Calculated properties

Task: estimate the HSE06+D3 result for F6 N1 O2 Ta1 in C2/m, No. 12 (at 1 gigapascals).
Answer: volume per atom 14 A^3/atom

Q: What does MACE-MPA-0 (machine-learned potential) give for Au4 Ca2 Ga1 Zn3 in P-4m2, No. 115?
A: The volume per atom is 21 A^3/atom.

Task: estimate the MACE-MPA-0 (machine-learned potential) result for Cu2 Ir2 Ru3 in R-3m, No. 166.
Answer: volume per atom 14 A^3/atom

Q: What does LDA give for Sn2GeSi in I-42d?
A: The volume per atom is 27 A^3/atom.

Task: estimate the HSE06 result for wurtzite-derived Zn2PN3.
Answer: volume per atom 10 A^3/atom

Task: estimate the r²SCAN result for Cd3 Mg2 S4 Se1 in Imm2, No. 44.
Answer: volume per atom 25 A^3/atom

Task: estimate the PET-OMat-S (machine-learned potential) result for Co5 Ga6 in Immm, No. 71 ([100] axis strained uniaxially by +2%).
Answer: volume per atom 13 A^3/atom

Task: estimate the SevenNet-0+D3(BJ) (machine-learned potential) result for HfTiN2O in I4mm.
Answer: volume per atom 16 A^3/atom